DFT results

Task: estimate the GGA-PBEsol result for a slab model of the (10$\bar{1}$0) surface of WTi$_2$O$_6$ (≈13-Å-thick layer with the outermost Ti substituted by Nb, indices in the ordered crystal's lattice basis).
Answer: mean NN distance 1.939 Å, geometric thickness (center to center of the outermost atoms) 11.48 Å and distance from a substituted site to the nearest host atom in the film 1.945 Å

Task: estimate the SOGGA result for O substituting for F ($\mathrm{O_{F}}$) in cubic CaTiF$_6$ (Fm$\bar{3}$m, #225) (1 out of 24) (remark: doubtful: it includes the strain energy of another functional's geometry).
Answer: ΔE$_{sub}$ 4.1 eV

Task: estimate the HSE result for Ga substituting for Sn ($\mathrm{Ga_{Sn}}$) (site 2 of 2) in tetragonal CaPd$_{12}$Sn$_3$ (P4/mmm, #123) (1 out of 6).
Answer: ΔE$_{sub}$ 0.4 eV

Task: estimate the MACE-MPA-0 (machine-learned potential) result for orthorhombic CoNiAl$_3$ (Imm2, #44).
Answer: formation energy from the elements -0.3 eV per atom

Q: What does WC give for a neutral interstitial F atom ($\mathrm{F_{i}}$) in orthorhombic ordered Sn$_{0.375}$Si$_{0.625}$ (Pmm2, #25) (32-atom supercell, Si-rich conditions) (remark: doubtful: it includes the strain energy of another functional's geometry)?
A: The defect formation energy is -2.4 eV.

Q: What does PBEsol+D3(BJ) give for a (110) slab of MgSnBi2 (#122) (film 7.1 angstroms in thickness) (remark: doubtful: it includes the strain energy of another functional's geometry)?
A: The γ$_{surf}$ is 0.6 J/m2.

Q: What does optPBE-vdW give for the (10$\bar{1}$0) surface plane of hexagonal Zr$_6$CuAs$_2$ (P$\bar{6}$2m, #189) (t$_{film}$ = 19.2 Å) (remark: doubtful: it includes the strain energy of another functional's geometry)?
A: The γ$_{surf}$ is 1.7 J/m2.

Q: What does GGA-PBEsol give for the (010) surface of Cs2K2OsO4 (C2/m) (6.4 Å film)?
A: The largest local spin magnetic moment μ$_{spin}$ is 0.812 Bohr magnetons.